Calculated properties

TaRu₃H (No. 221); DFT-r2SCAN; energy of the cheapest swap of two unlike atoms 1.54 eV
AgCdInS3 (Cm); DFT-r2SCAN; energy of the cheapest swap of two unlike atoms 0.20 eV
TiSi₂ (No. 181), elements: metals; DFT-r2SCAN; energy of the cheapest swap of two unlike atoms 3.53 eV
Y₂TlTe (No. 63), elements: metals; r2SCANh; energy of the cheapest swap of two unlike atoms 0.63 eV
MnP-type FeAs (No. 62); DFT-r2SCAN; energy of the cheapest swap of two unlike atoms 5.02 eV
Ta₅Mo₃ (No. 229), elements: metals; DFT-r2SCAN; energy of the cheapest swap of two unlike atoms -0.27 eV
Ca2CdP2 (Cmc21), elements: metals; DFT-r2SCAN; energy of the cheapest swap of two unlike atoms 1.85 eV
La₂Sn₃ (No. 2); DFT-r2SCAN (remark: another defect is cheaper); energy of the cheapest swap of two unlike atoms 2.24 eV
LaBi₃Te₆ (No. 12), elements: metals; DFT-r2SCAN; energy of the cheapest swap of two unlike atoms -0.09 eV
MgZr5Al3 (P63/mcm); DFT-r2SCAN; energy of the cheapest swap of two unlike atoms 0.85 eV
Y₅Pt₂Bi (No. 140), elements: metals; DFT-r2SCAN; energy of the cheapest swap of two unlike atoms 1.18 eV
RbInTe₂ (No. 140); r2SCAN+rVV10; energy of the cheapest swap of two unlike atoms 3.21 eV
CdGeSbP (No. 9); r2SCAN+rVV10; energy of the cheapest swap of two unlike atoms 0.87 eV
antiperovskite Ca₃SnN; DFT-r2SCAN (remark: another defect is cheaper); energy of the cheapest swap of two unlike atoms 3.40 eV
FeGaAl (No. 129), elements: metals; DFT-r2SCAN; energy of the cheapest swap of two unlike atoms -0.06 eV
Cu2BeSnS4 (I-42m); DFT-r2SCAN; energy of the cheapest swap of two unlike atoms 0.27 eV